Computed values

cubic palladium telluride Pd7Te (Fm-3m), substitutional Pt on the Pd site (next to 10 Pd and 2 Te), 3.57% Pt by r2SCAN meta-GGA => electronic density of states near the Fermi level (within about 0.4 eV) 1.198 states/eV per atom
cubic Mn-Co-Zn-In compound Mn4Co8Zn3In (Pm-3m) by r2SCAN meta-GGA => electronic density of states near the Fermi level (within about 0.4 eV) 0.930 states/eV per atom, DOS spin polarization near EF -47.51 %, highest spin magnetic moment among all atomic sites 3.326 Bohr magnetons
Zr8N7 (C2/m), P substituting for N (site 4 of 4), 1 in 14 by DFT (PBEsol) => electronic density of states near the Fermi level (within about 0.4 eV) 0.336 states/eV per atom
monoclinic Ni-Cu-In compound Ni2Cu3In5 (Cm) by HISS => electronic density of states near the Fermi level (within about 0.4 eV) 0.235 states/eV per atom
orthorhombic cobalt gallium germanide Co6Ga5Ge (Cmmm) by DFT (PBEsol) => electronic density of states near the Fermi level (within about 0.4 eV) 0.577 states/eV per atom, DOS spin polarization near EF 20.22 %, G_Hill 63.67 GPa, E_VRH 172.5 GPa, highest spin magnetic moment among all atomic sites 0.378 Bohr magnetons, ν (Hill average) 0.355
monoclinic ordered NbAs0.5P0.5 (Cm), substitutional Hf on the Nb site (site 3 of 6), 16.7% Hf by r2SCAN meta-GGA => electronic density of states near the Fermi level (within about 0.4 eV) 0.461 states/eV per atom
TaNi7As2 (I4/mmm) by DFT (PBEsol) => electronic density of states near the Fermi level (within about 0.4 eV) 0.675 states/eV per atom
hexagonal ordered Ti2Sn0.5Si0.5N (P-6m2), substitutional C on the N site, 1 in 8 by HISS => electronic density of states near the Fermi level (within about 0.4 eV) 0.393 states/eV per atom
rhombohedral B2BaO6V (R-3), substitutional Be on the B site, 1 in 8 by DFT (PBEsol) => electronic density of states near the Fermi level (within about 0.4 eV) 0.274 states/eV per atom, DOS spin polarization near EF 92.07 %, total magnetization of the cell 3 Bohr magnetons, highest spin magnetic moment among all atomic sites 0.820 Bohr magnetons
CoAl6Si2 (P31m), Ge substituting for Si, 1 in 12 by HSE06 hybrid DFT => electronic density of states near the Fermi level (within about 0.4 eV) 0.201 states/eV per atom
monoclinic Hf-Mo-Al compound Hf6MoAl (C2/m) by mBEEF => electronic density of states near the Fermi level (within about 0.4 eV) 0.873 states/eV per atom
rock-salt NV by PBEsol+SOC => electronic density of states near the Fermi level (within about 0.4 eV) 0.869 states/eV per atom
rhombohedral Sr-Mg-Ni-Ga compound SrMgNiGa (R3m) by HSE06 hybrid DFT => electronic density of states near the Fermi level (within about 0.4 eV) 0.482 states/eV per atom
tetragonal hafnium gold sulfide Hf4AuS8 (I-4m2), neutral Au-on-Hf antisite, 26-atom cell by r2SCAN+rVV10 => electronic density of states near the Fermi level (within about 0.4 eV) 0.153 states/eV per atom
tetragonal hafnium tin antimonide Hf2SnSb3 (P-4m2), neutral C interstitial, 24-atom cell by HSE06 hybrid DFT => electronic density of states near the Fermi level (within about 0.4 eV) 0.258 states/eV per atom
trigonal ordered NbWS2.5Te1.5 (P3m1), neutral Te-on-S antisite (site 5 of 5), 36-atom cell by DFT-LDA => electronic density of states near the Fermi level (within about 0.4 eV) 0.474 states/eV per atom